DFT results

the reaction Mo(PhMe)2* → Mo(PhMe)* + PhMe* on Mo(110) precovered with 9.1 H per nm², 1.75 nm² cell by harmonic transition-state theory on RPBE//rev-vdW-DF2 (remark: the path may rise further; any barrier to entering the layer is left out; only an estimate, as no saddle converged; may be too fast, as any rise to the separated fragments isn't counted) -> log10 of the probability of reaction per impinging gas molecule at 300 °C, provided the layer does not block it -15.0
reaction Ru(EtCp)2* → Ru(EtCp)* + (EtCp)* on Ru(10-15) precovered with 5.9 NH per nm², lateral cell area: 1.69 nm² by harmonic transition-state theory on rev-vdW-DF2 (remark: this method missed its lab check on clean surfaces' barriers; the barrier may be too high, as the path starts above the reactants' lowest state; the layer rearranges into a higher form than its reference, and a lower one may exist; the search may have missed a lower arrangement of the layer; may be too fast, as any rise to the separated fragments isn't counted) -> log10 of the probability of reaction per impinging gas molecule at 300 °C, provided the layer does not block it 0.0